formula & space group & functional & remark & result \\
\hline
SrLaPdAu & Amm2, orthorhombic & r²SCAN & - & La 5d electron count per atom (filled states) 2.2; barycentre of the filled part of the La 5d band referenced to the Fermi energy -2.07 eV; La 4f electron count per atom (filled states) 0.2; barycentre of the filled part of the La 4f band referenced to the Fermi energy -2.19 eV; Pd 4d electron count per atom (filled states) 9.4; barycentre of the filled part of the Pd 4d band referenced to the Fermi energy -2.98 eV \\
K2CaMgF6 & P4/mmm, tetragonal & r²SCAN & - & Vzz(K) -0.95 ×10²¹ V/m²; ηQ(K) 0.78; K quadrupolar coupling magnitude 1.38 MHz; frequency of the uppermost K NQR line 0.759 MHz; Vzz(Ca) -2.06 ×10²¹ V/m²; ηQ(Ca) 0.00 \\
Ag4AuZn2 & Pbam, orthorhombic & r²SCAN & - & plasma frequency ωp 6.86 eV; rms Fermi velocity ⟨v_F²⟩^(1/2) 10.2 ×10⁵ m/s; ρ0λ product 11.3 ×10⁻¹⁶ Ω m²; lowest free-carrier plasma energy 6.16 eV; ħω_p (max) 7.33 eV; ρ0λ along the best axis 10.4 ×10⁻¹⁶ Ω m² \\
Ca(SH)Cl & C2/m, monoclinic & r²SCAN+rVV10 & - & average QTAIM charge of Ca 1.57 e; average QTAIM charge of H 0.00 e; average QTAIM charge of S -0.76 e; average QTAIM charge of Cl -0.82 e \\
WRu2Pt & P4/mmm & r²SCAN & - & plasma frequency ωp 5.67 eV; rms Fermi velocity ⟨v_F²⟩^(1/2) 6.70 ×10⁵ m/s; ρ0λ product 11.0 ×10⁻¹⁶ Ω m²; lowest free-carrier plasma energy 5.34 eV; ħω_p (max) 5.83 eV; ρ0λ along the best axis 10.3 ×10⁻¹⁶ Ω m² \\
Zr9Mo4Pd & P63/mmc, hexagonal & r²SCAN & - & mean imaginary dielectric constant ε₂ due to interband transitions at wavelengths of 800 to 2500 nm 58 \\
HgFe(SCN)4 & I-4 & r²SCAN & - & hole effective mass mh* in the (001) plane 4.1 m_0; hole effective mass along the c axis 22 m_0 \\
Ba5Sm8Mn4O21 & I4/m, tetragonal & r²SCAN+U & 4f levels left out; 4f moments left out & bandgap pressure coefficient αP -32.5 meV/GPa; theoretical dE_g/d ln V 3.88 eV; theoretical slope of the minimum direct gap vs. ln(V/V0) 3.89 eV; volume scaling exponent of the magnetic moment 0.05; bulk modulus 119 GPa \\
Mg6ZrBi & Amm2, orthorhombic & r²SCAN & - & Vzz(Zr) 3.06 ×10²¹ V/m²; ηQ(Zr) 0.25; Zr quadrupolar coupling magnitude 13.0 MHz; frequency of the uppermost Zr NQR line 3.86 MHz; Vzz(Bi) 17.5 ×10²¹ V/m²; ηQ(Bi) 0.14 \\
C14H16MnN2O6 & P21/c, monoclinic & r²SCAN+rVV10 & - & bulk modulus 20 GPa \\
trinickel tellurate & P21/c, monoclinic & r²SCAN+U & - & electron effective mass mn* (density of states) 0.37 m_0; electron effective density of states (Nc) at 300 K 5.7e+18 cm^-3; E(next same-spin CB) − E(lowest CB) 0.69 eV; hole effective mass mh* 3.6 m_0; valence-band density-of-states effective mass 3.2 m_0; effective density of states at the valence band edge at 300 K 1.4e+20 cm^-3 \\
BaYMg2 & P4/mmm & r²SCAN & - & Vzz(Ba) -9.66 ×10²¹ V/m²; ηQ(Ba) 0.00; Ba quadrupolar coupling magnitude 55.1 MHz; frequency of the uppermost Ba NQR line 27.6 MHz; Vzz(Y) 5.30 ×10²¹ V/m²; ηQ(Y) 0.00 \\
YPd14In & P4/mmm, tetragonal & r²SCAN & - & In 5p electron count per atom (filled states) 1.9; barycentre of the filled part of the In 5p band referenced to the Fermi energy -3.64 eV \\
CrAmTeO6 & P-31c, trigonal & r²SCAN+U & - & nearest-neighbour Te–O distance 1.93 Å; nearest-neighbour Cr–O distance 1.99 Å; nearest-neighbour Am–O distance 2.39 Å \\
La6CoRh2Pt & R3, rhombohedral & r²SCAN & - & L* 77; a* value -1; CIE b* 1; chroma C* 2 \\
Ag3Sn & P-6m2, hexagonal & r²SCAN & - & first-neighbor distance r(Ag–Ag) 2.87 Å; nearest-neighbour Ag–Sn distance 3.07 Å \\
LiSc3I8 & R-3m, rhombohedral & r²SCAN+rVV10 & - & Vzz(Li) -0.01 ×10²¹ V/m²; Vzz(Sc) -0.82 ×10²¹ V/m²; ηQ(Sc) 0.35; Sc quadrupolar coupling magnitude 4.36 MHz; frequency of the uppermost Sc NQR line 0.923 MHz \\
MoNi9Si2 & P4/mmm, tetragonal & r²SCAN & - & Im ε_inter at ħω = 0.5 eV 54; Im ε_inter at ħω = 0.75 eV 58; Im ε_inter at ħω = 1 eV 49; Im ε_inter at ħω = 1.25 eV 55; Im ε_inter at ħω = 1.5 eV 51; Im ε_inter at ħω = 2 eV 31 \\
TlMo3Te3 & P63/m, hexagonal & r²SCAN+rVV10 & - & Tl 6s electron count per atom (filled states) 1.9; barycentre of the filled part of the Tl 6s band referenced to the Fermi energy -5.91 eV; Tl 6p electron count per atom (filled states) 1.1; Mo 4d electron count per atom (filled states) 5.2; barycentre of the filled part of the Mo 4d band referenced to the Fermi energy -3.07 eV; Te 5s electron count per atom (filled states) 1.7 \\
Ca3RhZn3 & C2/m, monoclinic & r²SCAN & - & avg. Bader vol. (Ca) 16.0 Å^3; avg. Bader vol. (Rh) 28.9 Å^3; avg. Bader vol. (Zn) 29.0 Å^3 \\
Sr2Pd3AlSn4 & P-4m2, tetragonal & r²SCAN & - & Im ε_inter at ħω = 3 eV 9.2; Im ε_inter at ħω = 5 eV 6.2 \\
Sc3O4I & Cmcm, orthorhombic & r²SCAN & - & E(VB) − E(VB−1) 0.00 eV \\
Zr3MnCo7Ir & R3m & r²SCAN & - & plasma frequency ωp 2.53 eV; rms Fermi velocity ⟨v_F²⟩^(1/2) 2.04 ×10⁵ m/s; ρ0λ product 17.6 ×10⁻¹⁶ Ω m²; lowest free-carrier plasma energy 2.26 eV; ħω_p (max) 2.66 eV; ρ0λ along the best axis 16.6 ×10⁻¹⁶ Ω m² \\
MgAg8Ga6 & R-3, rhombohedral & r²SCAN & - & Ag 4d electron count per atom (filled states) 9.8; barycentre of the filled part of the Ag 4d band referenced to the Fermi energy -5.22 eV; Ga 4s electron count per atom (filled states) 1.3; barycentre of the filled part of the Ga 4s band referenced to the Fermi energy -6.03 eV; Ga 4p electron count per atom (filled states) 2.3; barycentre of the filled part of the Ga 4p band referenced to the Fermi energy -3.55 eV \\